Simulation summary

With ωB97M-V/SMD//B3LYP-D4, we obtain for the tin silicate model compound Si(OH)3-OSn(OH)3 undergoing H3PO4-facilitated Si–O hydrolysis in water (3 additional explicit water molecules, 1 M etchant, associative mechanism) (remark: this method missed its lab check; the change with temperature is unreliable; the metal has fewer neighbors than in many solids, so may react far more easily than its film; the metal may hold too few waters; forms with a further bridge, which can be much lower, were left out) an effective activation Gibbs energy at 80 °C (maximum rise above the lowest preceding minimum, reactants included) of 70.2 kJ/mol, a log10 of the pseudo-first-order Eyring rate constant per bond in s⁻¹ at 80 °C and 1 mol/L etchant of 2.5, an effective activation Gibbs energy at 160 °C (maximum rise above the lowest preceding minimum, reactants included) of 72.9 kJ/mol and a log10 of the pseudo-first-order Eyring rate constant per bond in s⁻¹ at 160 °C and 1 mol/L etchant of 4.2.
With ωB97M-V/SMD//B3LYP-D4, we obtain for the aqueous cleavage of the Ge-N bond of GeF3-NH2 (a cluster model of the oxidised surface of a nitride of Ge) by acid hydrolysis with H3O⁺ (3 further explicit waters, etchant at 1 mol/L, associative path) (remark: this method missed its lab check; the change with temperature is unreliable) an effective activation Gibbs energy at 80 °C (maximum rise above the lowest preceding minimum, reactants included) of 101.2 kJ/mol, a log10 of the pseudo-first-order Eyring rate constant per bond in s⁻¹ at 80 °C and 1 mol/L etchant of -2.1, an effective activation Gibbs energy at 160 °C (maximum rise above the lowest preceding minimum, reactants included) of 101.6 kJ/mol and a log10 of the pseudo-first-order Eyring rate constant per bond in s⁻¹ at 160 °C and 1 mol/L etchant of 0.7.
Calculations on Si-C bond cleavage of the SiF3-C2H5 cluster by the OH⁻ anion in aqueous solution (pristine or plasma-exposed low-k film model) (3 additional explicit water molecules, 1 M etchant, associative mechanism) with ωB97M-V/SMD//B3LYP-D4 (remark: this method missed its lab check; the change with temperature is unreliable) yield an effective activation Gibbs energy at 80 °C (maximum rise above the lowest preceding minimum, reactants included) of 143.0 kJ/mol and a log10 of the pseudo-first-order Eyring rate constant per bond in s⁻¹ at 80 °C and 1 mol/L etchant of -8.3.
Calculations on the aqueous cleavage of the Si-O bond of SiF3-OSiH3 (a cluster model of SiO2) by HF2⁻ (no further explicit waters, etchant at 1 mol/L, associative path) with ωB97M-V/SMD//B3LYP-D4 (remark: this method missed its lab check; the change with temperature is unreliable; with so few waters the barrier may be far off) yield an effective activation Gibbs energy at 80 °C (maximum rise above the lowest preceding minimum, reactants included) of 61.5 kJ/mol and a log10 of the pseudo-first-order Eyring rate constant per bond in s⁻¹ at 80 °C and 1 mol/L etchant of 3.8.
With ωB97M-V/SMD//B3LYP-D4, we obtain for the wet-chemical oxidation by H2O2 of the Si-C bond of Si(OH)F2-CH2SiH3, a molecular cluster representing SiC or SiCO, in water (3 extra explicit H2O, [etchant] = 1 M, multistep oxidation pathway) (remark: this method missed its lab check; the change with temperature is unreliable; probably too high, as this functional overestimates saddles with a long O-O bond) an effective activation Gibbs energy at 80 °C (maximum rise above the lowest preceding minimum, reactants included) of 145.7 kJ/mol and a log10 of the pseudo-first-order Eyring rate constant per bond in s⁻¹ at 80 °C and 1 mol/L etchant of -8.7.
Calculations on the aqueous cleavage of the Si-Si bond of Si(OH)-Si at a corner of a ten-atom cage cut from silicon and capped with H, as on a (111) face (a cluster model of silicon) by F⁻ with NH4⁺ (1 M pre-complexed etchant, +3 explicit H2O, associative route) with ωB97M-V/SMD//B3LYP-D4 (remark: this method missed its lab check; the change with temperature is unreliable) yield an effective activation Gibbs energy at 80 °C (maximum rise above the lowest preceding minimum, reactants included) of 79.2 kJ/mol and a log10 of the Eyring rate constant per bond (s⁻¹) at 80 °C and 1 M preassociated etchant of 1.2.
With ωB97M-V/SMD//B3LYP-D4, we obtain for the Ge(OH)3-SiH3 + OH⁻ + N(CH3)4⁺ reaction (aqueous, Ge-Si cleavage, SiGe cluster model) (1 M pre-complexed etchant, +3 explicit H2O, associative route) (remark: this method missed its lab check; the change with temperature is unreliable; ωB97M-V's barriers for Ge and SiGe are far above those from measured etch rates) an effective activation Gibbs energy at 80 °C (maximum rise above the lowest preceding minimum, reactants included) of 83.8 kJ/mol and a log10 of the Eyring rate constant per bond (s⁻¹) at 80 °C and 1 M preassociated etchant of 0.5.
With ωB97M-V/SMD//B3LYP-D4, we obtain for the aqueous cleavage of the Si-O bond of Si(C(CH3)3)(CH3)2-OSiH3 (a cluster model of a silylated oxide or low-k film) by OH⁻ (3 additional explicit water molecules, 1 M etchant, associative mechanism) (remark: this method missed its lab check; the change with temperature is unreliable) an effective activation Gibbs energy at 80 °C (maximum rise above the lowest preceding minimum, reactants included) of 98.1 kJ/mol and a log10 of the pseudo-first-order Eyring rate constant per bond in s⁻¹ at 80 °C and 1 mol/L etchant of -1.6.
With ωB97M-V/SMD//B3LYP-D4, we obtain for acid hydrolysis of the Si–H bond in SiF3-H by aqueous H3O⁺ (3 additional explicit water molecules, 1 M etchant, associative mechanism) (remark: this method missed its lab check; the change with temperature is unreliable; probably too high, as the hydronium must stay beside the bond) an effective activation Gibbs energy at 80 °C (maximum rise above the lowest preceding minimum, reactants included) of 116.5 kJ/mol, a log10 of the pseudo-first-order Eyring rate constant per bond in s⁻¹ at 80 °C and 1 mol/L etchant of -4.4, an effective activation Gibbs energy at 160 °C (maximum rise above the lowest preceding minimum, reactants included) of 132.5 kJ/mol and a log10 of the pseudo-first-order Eyring rate constant per bond in s⁻¹ at 160 °C and 1 mol/L etchant of -3.0.
Calculations on Ge-Ge bond cleavage in Ge(OH)F2-GeH3 (a cluster model of germanium) by OH⁻ in aqueous solution (3 additional explicit water molecules, 1 M etchant, associative mechanism) with ωB97M-V/SMD//B3LYP-D4 (remark: this method missed its lab check; the change with temperature is unreliable; ωB97M-V's barriers for Ge and SiGe are far above those from measured etch rates) yield an effective activation Gibbs energy at 80 °C (maximum rise above the lowest preceding minimum, reactants included) of 128.4 kJ/mol and a log10 of the pseudo-first-order Eyring rate constant per bond in s⁻¹ at 80 °C and 1 mol/L etchant of -6.1.
Calculations on Zr-O bond scission by aqueous OH⁻ in ZrF3-OSi(OH)3 (a model cluster for Zr silicate) (reactants plus 3 explicit H2O, etchant conc. 1 M, hydrolysis route) with ωB97M-V/SMD//B3LYP-D4 (remark: this method missed its lab check; the change with temperature is unreliable; the metal has fewer neighbors than in many solids, so may react far more easily than its film; the metal may hold too few waters; ωB97M-V's barriers on metals are below measured ones; forms with a further bridge, which can be much lower, were left out) yield an effective activation Gibbs energy at 80 °C (maximum rise above the lowest preceding minimum, reactants included) of 46.2 kJ/mol and a log10 of the pseudo-first-order Eyring rate constant per bond in s⁻¹ at 80 °C and 1 mol/L etchant of 6.0.
With ωB97M-V/SMD//B3LYP-D4, we obtain for the silicon nitride wet-etch step in which aqueous H3O⁺ breaks the Si-N bond of the model cluster Si(OH)3-NHSiH3 by acid hydrolysis (2 additional explicit water molecules, 1 M etchant, associative mechanism) (remark: this method missed its lab check; the change with temperature is unreliable; ωB97M-V's Si-N barriers are far below those from measured etch rates) an effective activation Gibbs energy at 80 °C (maximum rise above the lowest preceding minimum, reactants included) of 44.4 kJ/mol, a log10 of the pseudo-first-order Eyring rate constant per bond in s⁻¹ at 80 °C and 1 mol/L etchant of 6.3, an effective activation Gibbs energy at 160 °C (maximum rise above the lowest preceding minimum, reactants included) of 59.1 kJ/mol and a log10 of the pseudo-first-order Eyring rate constant per bond in s⁻¹ at 160 °C and 1 mol/L etchant of 5.8.
Calculations on the Br2-induced oxidation in water of the In–As linkage in an In(OH)2(H2O)–AsH2 cluster representing InAs (3 extra explicit H2O, [etchant] = 1 M, multistep oxidation pathway) with ωB97M-V/SMD//B3LYP-D4 (remark: this method missed its lab check; the change with temperature is unreliable; rough, as its top isn't a saddle; the metal has fewer neighbors than in many solids, so may react far more easily than its film; the metal may hold too few waters; ωB97M-V's barriers on metals are below measured ones) yield an effective activation Gibbs energy at 80 °C (maximum rise above the lowest preceding minimum, reactants included) of 16.7 kJ/mol and a log10 of the pseudo-first-order Eyring rate constant per bond in s⁻¹ at 80 °C and 1 mol/L etchant of 10.4.
With ωB97M-V/SMD//B3LYP-D4, we obtain for the aqueous cleavage of the Zr-N bond of ZrF3-NH2 (a cluster model of the oxidised surface of a nitride of Zr) by F⁻ (3 further explicit waters, etchant at 1 mol/L, a path on which the metal first binds the new group) (remark: this method missed its lab check; the change with temperature is unreliable; the metal has fewer neighbors than in many solids, so may react far more easily than its film; the metal may hold too few waters; ωB97M-V's barriers on metals are below measured ones) an effective activation Gibbs energy at 80 °C (maximum rise above the lowest preceding minimum, reactants included) of 49.1 kJ/mol and a log10 of the pseudo-first-order Eyring rate constant per bond in s⁻¹ at 80 °C and 1 mol/L etchant of 5.6.
With ωB97M-V/SMD//B3LYP-D4, we obtain for Si–Ge bond cleavage in SiH2(GeH3)-GeH3 (a cluster model of SiGe) by HF in aqueous solution (2 additional explicit water molecules, 1 M etchant, associative mechanism) (remark: this method missed its lab check; the change with temperature is unreliable; ωB97M-V's barriers for Ge and SiGe are far above those from measured etch rates) an effective activation Gibbs energy at 80 °C (maximum rise above the lowest preceding minimum, reactants included) of 114.7 kJ/mol and a log10 of the pseudo-first-order Eyring rate constant per bond in s⁻¹ at 80 °C and 1 mol/L etchant of -4.1.
With ωB97M-V/SMD//B3LYP-D4, we obtain for the aqueous oxidation of the Si-Ge bond of SiH(OH)2-GeH3 (a cluster model of SiGe) by H2O2 with HF (3 further explicit waters, etchant at 1 mol/L, its parts already together, multistep oxidation) (remark: this method missed its lab check; the change with temperature is unreliable; ωB97M-V's barriers for Ge and SiGe are far above those from measured etch rates) an effective activation Gibbs energy at 80 °C (maximum rise above the lowest preceding minimum, reactants included) of 94.5 kJ/mol and a log10 of the Eyring rate constant per bond (s⁻¹) at 80 °C and 1 M preassociated etchant of -1.1.